crystal & symmetry & method & E$_{form}$ [eV per atom] \\
\hline
MgCdZn2O4 & P3m1 & MACE-MPA-0 (machine-learned potential) & -1.73 \\